Calculated properties

- dittmarite-type KNiPO4·H2O: r²SCAN+U mean Bader charge (K) 0.88 e, mean Bader charge (Ni) 1.39 e, mean Bader charge (H) 0.63 e, mean Bader charge (P) 3.85 e, mean Bader charge (O) -1.48 e
- NiRh3Ge4 (Pm): r2SCAN meta-GGA electrons per atom (filled shells, Ni 3d) 8.9, band centre from the Fermi level (filled shells, Ni 3d) -2.06 eV, electrons per atom (filled shells, Rh 4d) 8.4, band centre from the Fermi level (filled shells, Rh 4d) -2.85 eV, electrons per atom (filled shells, Ge 4s) 1.4, band centre from the Fermi level (filled shells, Ge 4s) -8.98 eV
- LaRuAl11 (C2/m): r2SCAN meta-GGA quadrupole coupling size (Ru) 9.89 MHz, highest NQR line (Ru) 2.75 MHz
- EuC10 (Im-3): r2SCAN meta-GGA mean Bader basin volume (Eu) 20.3 Å³, mean Bader basin volume (C) 8.6 Å³
- AlPt3B (R-3c): r2SCAN meta-GGA bulk modulus 224 GPa
- In8Sn (I4/mmm): r2SCAN meta-GGA bulk modulus 43 GPa
- Mn2S3 (C2/m): r2SCAN meta-GGA states at the Fermi level per eV per atom of its element (Mn 3d) 0.22, states at the Fermi level per eV per atom of its element (S 3p) 0.27
- Rh6Cr5Mo (P2/m): r2SCAN meta-GGA mean Bader charge (Mo) 0.72 e, mean Bader charge (Cr) 0.81 e, mean Bader charge (Rh) -0.79 e
- AlBe3Ta2 (P6_3/mmc): r2SCAN meta-GGA mean Bader charge (Ta) 0.09 e, mean Bader charge (Be) 0.24 e, mean Bader charge (Al) -0.90 e
- Tl3PdRh2Y2Gd (Amm2): r2SCAN meta-GGA mean Bader charge (Gd) 1.51 e, mean Bader charge (Y) 1.69 e, mean Bader charge (Rh) -1.40 e, mean Bader charge (Pd) -0.78 e, mean Bader charge (Tl) -0.44 e
- UPt3Rb2Se6 (Fmmm): r²SCAN+rVV10 elastic constant (C11) 66.1 GPa, elastic constant (C12) 14.2 GPa, elastic constant (C13) 34.1 GPa, elastic constant (C22) 28.6 GPa, elastic constant (C23) 14.1 GPa, elastic constant (C33) 66.7 GPa
- Au2Pt3Ba8 (C2/m): r2SCAN meta-GGA resistivity times mean free path along worst axis 87.2 ×10⁻¹⁶ Ω m²
- AlSc4C2Sb (P-6m2): r2SCAN meta-GGA field gradient Vzz (Sb) -35.8 ×10²¹ V/m², field gradient's asymmetry (Sb) 0.00, quadrupole coupling size (Sb) 470 MHz, highest NQR line (Sb) 141 MHz
- ZnTmCsSe3 (Cmcm): r²SCAN+rVV10 shifted to the HSE06 gap (remark: 4f levels left out) onset of direct absorption at 1 per μm 3.22 eV, calculated onset above band gap 0.15 eV, onset of direct absorption at 10 per μm 3.84 eV, direct absorption at 589 nm 0.00 per μm, efficiency of an ideal solar cell 0.5 μm thick by direct absorption 2.4 %
- RbAg3ZrS4 (P-43m): r²SCAN+rVV10 energy above hull 93 meV/atom, cohesive energy 4.05 eV/atom, density 4.17 g/cm³
- CaAgRbCl4 (P2_1/m): r²SCAN+rVV10 formation energy -2.01 eV per atom